First-principles data

ordered FeSe₀.₅Te₀.₅ (space group P-3m1, trigonal)
functional: PBE
highest spin magnetic moment among all atomic sites: 2.674 μB

Cs₃Mn₂VO₆ (space group P-1, triclinic)
functional: PBE+U
highest spin magnetic moment among all atomic sites: 3.820 μB

CoCl2, sheet
functional: PBE
highest spin magnetic moment among all atomic sites: 2.511 μB

CdCoF₄ (space group Cmmm, orthorhombic), [001]–[100] shear strain: +4.5%
functional: PBE
highest spin magnetic moment among all atomic sites: 2.853 μB